Compound, Space group, Theory, Small-sphere absorption in water over the 400–700 nm range [μm²/μm³], Small-sphere absorption in water over the 700–1350 nm range [μm²/μm³]
Ta3Cr2Ru, No. 123, r2SCAN, 8.5, 4.1
TiTaAlC, No. 187, r2SCAN, 13, 5.4
Ca2Pt5InAl2, No. 127, r2SCAN, 26, 3.7
Ca5LaTl6, No. 65, r2SCAN, 25, 4.9
MgRh2Zn2, No. 12, r2SCAN, 19, 5.3
Sc2ZrGaC, P4/mmm, r2SCAN, 9.2, 2.2
CaAu2Bi, No. 38, r2SCAN, 19, 5.5
YGeBi, No. 63, r²SCAN+rVV10, 15, 4.2
Y7In3N2, Cmmm, r2SCAN, 17, 4.1
AgIn2Se4, No. 111, r²SCAN+rVV10, 3.9, 14
Mg8Rh2Ag, C2/m, r2SCAN, 18, 4.9
YMg5Cu2, No. 71, r2SCAN, 19, 4.1